* monoclinic hafnium(IV) oxide in P2₁/c, #14, complex formed by a substitutional N impurity at the O site and a substitutional Y impurity at the Hf site (N_O–Y_Hf), charge -1, spin 1/2, on the O site with 4 Hf at a mean 2.20 Å, about C1 symmetry, nucleus: Hf with 6 O at 2.04 to 2.30 Å and 1 N at 2.15 Å, 2.15 Å from the atom with the most spin: DD-PBE0 on HSE06 geometries (remark: this charge is never the stable one; the isotropic part lacks core polarization) A_iso(¹⁷⁷Hf) -16.4 MHz, axial part (A∥ − A_iso)/2 of the ¹⁷⁷Hf hyperfine tensor 0.90 MHz